{"formula": "tetragonal BiScO2Te", "sg": "I4mm, no. 107", "case": "ε_biax = -3% in the (110) plane, all other strains zero", "xc": "PBEsol", "energy relative to the unstrained cell [meV/atom]": 22.95, "mean in-plane stress, positive in tension [GPa]": -7.128}
{"formula": "monoclinic TaBiBa2O6", "case": "(001) plane strained biaxially by -0.5%", "xc": "PBEsol", "longest distance from Bi to its first shell of neighbours [Å]": 2.339, "strain normal to the (001) plane [%]": 0.500}
{"formula": "orthorhombic K2SbNbO6", "sg": "Pmm2, no. 25", "xc": "PBEsol", "remark": "doubtful", "hole mass (harmonic mean over directions) [m_e]": 1.176}
{"formula": "CsRbMnH6", "sg": "F-43m", "case": "on the lattice of CsKMnH6", "xc": "SCAN", "largest spin moment on one atom [μB]": 3.041}